Simulation summary

Hf0.25Zr0.75Se3 (P2_1/m), chemically disordered alloy
functional: r2SCAN+rVV10
V/N: 24.0 Å^3/atom

NbFe6Al5 (Immm), (001) surface, ending in Fe2Al2 over NbFe2Al
functional: r2SCAN meta-GGA
surface energy per unit area: 1.76 J m⁻²